orthorhombic Sr2Au2AsPO8 in No. 38
functional: DD-RSH-CAM+SOC
computed band gap: 4.2 eV

Sc6YGaO12 in R-3
functional: DFT (r2SCAN)
computed band gap: 4.8 eV

Mg2Zn3S5 in R3m, +1.12% shear strain between [1-100] and [11-20]
functional: hybrid DFT (HSE06)
computed band gap: 3.5 eV

cubic Nb6AlGa in No. 200
functional: hybrid DFT (HSE06)
computed band gap: 0.0 eV

tetragonal MgRh2NiC in No. 123, -1.6% biaxial strain in the (110) plane
functional: WC
computed band gap: 0.0 eV

tetragonal LiCuO in No. 139
functional: HSEsol
computed band gap: 2.3 eV

tetragonal Li2NaTaS4 in No. 111
functional: DFT (LDA)
computed band gap: 3.0 eV

SnSiO4 in Cmmm
functional: mTASK
computed band gap: 4.1 eV

Co2FeSi in Fm-3m
functional: PBEsol+DMFT
computed band gap: 0.0 eV

ScAlN2 in P3m1
functional: GW (G₀W₀@r2SCAN)
computed band gap: 4.4 eV

orthorhombic Ru7Ir in No. 42
functional: DFT (r2SCAN)
computed band gap: 0.0 eV

cubic NbRu2 in No. 227
functional: DFT (r2SCAN)
computed band gap: 0.0 eV

Ag2ZnSiS4 in Pc, -3% uniaxial strain along [001]
functional: DFT (r2SCAN)
computed band gap: 2.3 eV
lab value: unstrained Ag2ZnSiS4 (Pc): optical gap 3.28 eV

rhombohedral PbGe4 in No. 160, on the lattice of SnGe4
functional: OFR2
computed band gap: 0.0 eV

trigonal BeZn2Te3 in No. 156, at 2 GPa
functional: HSEsol
computed band gap: 2.5 eV

trigonal RbAgZrF6 in No. 149
functional: hybrid DFT (HSE06)
computed band gap: 5.4 eV